Calculated properties

Q: What does r2SCAN meta-GGA give for a Zr–Ge defect pair (Zr_La–Ge_La) in hexagonal lanthana (in the q = +2 charge state) (remark: such values missed their lab check, which had only other elements)?
A: The initial-state chemical shift of the La 3d binding energy with respect to the defect-free host, averaged over 2 atoms located 3.2 Å from the center of the defect is 0.49 eV.